[r²SCAN] LaY2Ga (space group P4/mmm): formation energy = -0.34 eV/atom
[r²SCAN] V6SnP (space group Pm-3): formation energy = -0.36 eV/atom
[r²SCAN] BaSrCaWO6 (space group P-1): formation energy = -3.05 eV/atom
[r²SCAN] UCoGe (space group Pnma): formation energy = -0.40 eV/atom